Within LAK on r²SCAN geometries, the metal atom (of those within 4 Å) whose 1s level changes most at interstitial H (charge +1) in InGaZnO4 in the amorphous state (remark: such values missed their lab check; a learned potential made the glass; some sites aren't minima in HSE06; some sites include a lasting rearrangement of the glass) is found to have a size of the quadrupole coupling C_Q of ⁶⁷Zn (mean over 25 sites where that is Zn) of 23.5 MHz, a size of the quadrupole coupling C_Q of ⁶⁷Zn (lowest of 25 sites where that is Zn) of 8.9 MHz, a size of the quadrupole coupling C_Q of ⁶⁷Zn (highest of 25 sites where that is Zn) of 43.6 MHz, a scatter (1σ) of the size of the quadrupole coupling C_Q of ⁶⁷Zn (over 25 sites where that is Zn) of 8.2 MHz, a size of the quadrupole coupling C_Q of ⁶⁷Zn (mean over the 16 sites where it's bonded to 4 O) of 26.6 MHz and a size of the quadrupole coupling C_Q of ⁶⁷Zn (mean over the 8 sites where it's bonded to 5 O) of 15.9 MHz.